Computed values

At the B3LYP-D3(BJ) level, Me3GeNMe2 at 130 °C shows a saddle-point energy on oxide of 0.00 eV and a reaction energy on oxide of -0.65 eV. At the r²SCAN+rVV10 level, PbVO3Cl (P21/c) shows a magnetic moment of 0.00 Bohr magnetons per atom. At the DFT-PBEsol level, FeTiTe (F-43m) (compare: mixture) shows a V0 (PBEsol) of 16.32 Å^3/atom and a PBEsol formation energy of -0.584 eV atom⁻¹. According to DFT-HSE06, Ag3PO4 (P-43n) has a theoretical smallest direct gap of 1.91 eV. According to r²SCAN+rVV10, ZnBeS2 (R3m) has a magnetic moment of 0.00 Bohr magnetons per atom. At the r²SCAN+U level, a neutral O vacancy (V(O)) in CaFeO3 (Imma) (O-rich) shows an E_f of 0.97 eV. According to r²SCAN+rVV10, W2SCl2 (Cmcm) has a magnetic moment of 0.00 Bohr magnetons per atom. According to RPBE, the (110) surface of Mg2PtZn (Fm-3m) has an Ead of H using RPBE of -0.14 eV, a RPBE-calculated adsorption energy E_ads for CO of -0.73 eV and a RPBE adsorption energy of H relative to that of CO of 0.59 eV. At the r²SCAN+rVV10 level, ScCl (R-3m) shows an interlayer sliding barrier of 0.97 meV Å⁻² and a barrier height for layer gliding (at the higher-barrier gap where there are two) of 0.97 meV Å⁻². According to r²SCAN-D4, Be ZIF with Br at position 2 and Cl at 4 and 5 has a diameter of the largest sphere that fits in the pores of 8.56 Å. At the DFT-HSE06 level, K2SrBr3Cl (Pnnm) shows a theoretical smallest direct gap of 5.56 eV. According to r²SCAN+rVV10, Rb5TeCl3 (P4/nmm) has a ΔE vs. competing phases of 27 meV per atom. At the DFT-r2SCAN level, ScAl3O6 (R-3) shows a formation energy of -3.39 eV atom⁻¹. At the DFT-PBE level, the (111) surface of LaMg3 (Fm-3m) shows a surface energy per unit area of 0.93 J m⁻². At the DFT-r2SCAN level, LiMg6Zn2ScO10 (C2/m) shows a formation energy of -2.73 eV atom⁻¹. According to DFT-r2SCAN, Be2SiO4 (I-42d) has a calculated density of 3.22 g cm⁻³, a ΔE vs. competing phases of 75 meV per atom and an E_coh of 6.31 eV atom⁻¹. Measurements on Be2SiO4 (phenakite, R-3) find a density of 3 g/cm³ (natural, approximate). According to r²SCAN+rVV10, the (111) surface of La2C2Te (C2/m) has a surface energy per unit area of 0.69 J m⁻². At the DFT-r2SCAN level, the (001) surface of TaSiAs (P4/nmm) (remark: on (001), nearest to As and Ta) shows a dissociative adsorption barrier of gas-phase H2 (r2SCAN) of 1.02 eV, a H2 dissociation TS energy (r2SCAN) of 1.02 eV and an E_ads(dissociated H2, adjacent fragments, r2SCAN) of 0.30 eV. At the DFT-r2SCAN level, La3Zr2N6 (I4/mmm) (remark: the magnetic order is undecided) shows a magnetic moment of 0.09 Bohr magnetons per atom. At the HSE (25% exact exchange in Si, 33% in Ge) defect energies in mass action level, gallium-doped germanium grown at 900 °C with a dopant concentration of 10^19.75 cm⁻³ shows a log₁₀(p/cm⁻³) of 19.75, a base-10 logarithm of the equilibrium solubility in cm⁻³ of 20.72 and a supersaturation (μ − μ_sat) of -0.644 eV. According to DFT-HSE06, Li2P2S6 (C2/m) has a theoretical band gap of 2.84 eV. At the Tsu-Esaki tunnelling with the PBEsol/HSE06 barrier and PBEsol band mass level, the TaC-gated stack (high-k: 2.5 nm HfO2, IL: 0.5 nm SiO2) incorporating 3 N (O plane) and 4 V (contact plane) shows a log10 gate leakage of -5.22 A/cm². At the DFT-r2SCAN level, the (110) surface of La2ON (P4/mmm) shows a vacuum work function of 1.87 eV. According to DFT-PBE, the (311) surface of La2MgIr (Fm-3m) has a vacuum work function of 2.69 eV.